Within one-shot HSE06 on r2SCAN+rVV10 orbitals and geometries, a free-standing ZrO2 slab (parent phase: polar orthorhombic Pca21, orientation: (111), cation layers: 6) (polar axis c, with 1 × (OH⁻ added on the positive face and H⁺ added on the negative face), doped with 1 Ti for Zr per 46 Å² cell, dopants in the outermost cation layer at the polarization's negative face) (remark: the same calculation in r2SCAN+rVV10 missed its lab check) is found to have a segregation energy relative to the slab center (negative = favorable) of -0.230 eV per Ti.
a free-standing Hf0.5Zr0.5O2 slab (parent phase: polar orthorhombic Pca21, orientation: (010), cation layers: 6) (polar axis c, Hf and Zr in alternate planes, 2×1 cell, bare, doped with 1 Ti for Hf per 53 Å² cell, dopants in the outermost cation layer) was studied in LDA on r2SCAN+rVV10 geometries (remark: the same calculation in r2SCAN+rVV10 missed its lab check), where its segregation energy relative to the slab center (negative = favorable) equals -0.767 eV per Ti.
a free-standing (-111) film of 6 cation layers cut from monoclinic (P21/c) HfO2 (with 2 H2O taken up on each face, doped with 1 Ti for Hf per 44 Å² cell, dopants in the second cation layer) was studied in r2SCAN on r2SCAN+rVV10 geometries (remark: the same calculation in r2SCAN+rVV10 missed its lab check), where its segregation energy relative to the slab center (negative = favorable) equals -0.003 eV per Ti.